Calculated properties

| Crystal | Symmetry | Theory | Remark | Density of states within about 0.2 eV of the Fermi energy [states/eV per atom] | Degree of spin polarisation around E_F [%] | Maximum atom-resolved spin moment [Bohr magnetons] | Energy per atom referenced to the P4mm atomic arrangement [meV per atom] |
|---|---|---|---|---|---|---|---|
| Re3Mn3In2C2 | Pmmm | PBEsol | not the ground state | 0.828 | 0.37 | 2.293 | -23.87 |